Q: What does RPA@r2SCAN give for MoAl2 in I4/mmm?
A: The heat of formation is -0.10 eV/atom.

Task: estimate the DFT (r2SCAN) result for ScPt₅In₂ in I4/mmm (-0.75% biaxial strain in the (001) plane).
Answer: N(E) within ~0.2 eV of EF 0.281 states/eV per atom, strain energy 1.261 meV per atom and average in-plane stress (σxx + σyy)/2 (tensile > 0) -1.577 GPa